{"formula": "LaHfRh2", "sg": "P4/mmm", "case": "neutral Rh vacancy, 32-atom cell", "xc": "r²SCAN", "N(E) within ~0.4 eV of E_F [states/eV per atom]": 0.763}
{"formula": "Cu3Ca2O5", "sg": "Cmmm", "case": "Y_{Ca}, 1 of 8 replaced", "xc": "HSEsol", "N(E) within ~0.4 eV of E_F [states/eV per atom]": 0.179}
{"formula": "ordered YIn0.2Al0.8", "sg": "P4/mmm", "case": "neutral V_{Y} (site 1 of 3), supercell of 40 atoms", "xc": "DFT-LDA", "N(E) within ~0.4 eV of E_F [states/eV per atom]": 0.592}
{"formula": "Hg2Ag2Pd3", "sg": "C2/c", "xc": "WC", "N(E) within ~0.4 eV of E_F [states/eV per atom]": 0.325}
{"formula": "NbSi4C5", "sg": "I-4m2", "case": "neutral C_{Si} (site 2 of 2), supercell of 50 atoms", "xc": "HISS", "N(E) within ~0.4 eV of E_F [states/eV per atom]": 0.155}
{"formula": "Cu2O3", "sg": "Cmmm", "xc": "HSE", "N(E) within ~0.4 eV of E_F [states/eV per atom]": 0.126, "spin polarization P close to the Fermi level [%]": 1.55, "largest on-site spin moment [μB]": 1.018}
{"formula": "Zr2Pt2GaAl", "sg": "P-6m2", "case": "Hg substituting for Ga, 1 in 6", "xc": "r²SCAN", "N(E) within ~0.4 eV of E_F [states/eV per atom]": 0.609}
{"formula": "Al5Rh2Hf", "sg": "I4/mmm", "case": "neutral V_{Rh}, supercell of 40 atoms", "xc": "GGA-PBEsol", "N(E) within ~0.4 eV of E_F [states/eV per atom]": 0.375}
{"formula": "InSbTe3", "sg": "Cm", "xc": "HSE06+D3(BJ)", "N(E) within ~0.4 eV of E_F [states/eV per atom]": 0.110}
{"formula": "C15 Co2Ti", "sg": "Fd-3m", "case": "Hf_{Co}, 1 of 16 replaced", "xc": "optB86b-vdW", "N(E) within ~0.4 eV of E_F [states/eV per atom]": 1.428}
{"formula": "PuTe2", "sg": "P4/nmm", "case": "neutral V_{Pu}, supercell of 24 atoms", "xc": "rVV10", "N(E) within ~0.4 eV of E_F [states/eV per atom]": 1.591, "spin polarization P close to the Fermi level [%]": 83.87, "net magnetic moment of the simulation cell (spin only) [μB]": 34.11, "largest on-site spin moment [μB]": 4.912}
{"formula": "Mo2Zr2C3", "sg": "P-1", "case": "B_{C} (next to 3 Mo and 3 Zr), 1 of 15 replaced", "xc": "HSE", "N(E) within ~0.4 eV of E_F [states/eV per atom]": 0.365}
{"formula": "Sc4C2Bi", "sg": "R-3m", "xc": "optB88-vdW", "N(E) within ~0.4 eV of E_F [states/eV per atom]": 0.612}
{"formula": "In4ZrHf3N8", "sg": "I4mm", "xc": "r2SCAN+SOC", "N(E) within ~0.4 eV of E_F [states/eV per atom]": 0.169}
{"formula": "ordered Ge1.5Si1.5C2", "sg": "Imm2", "xc": "HSE", "N(E) within ~0.4 eV of E_F [states/eV per atom]": 0.086}
{"formula": "CoSr2O2Cl2", "sg": "I4/mmm", "case": "Fe_{Co}, 1 of 5 replaced", "xc": "r²SCAN", "remark": "doubtful: the run may have ended in a false, metastable or unconverged electronic or spin state", "N(E) within ~0.4 eV of E_F [states/eV per atom]": 0.196, "spin polarization P close to the Fermi level [%]": -72.85}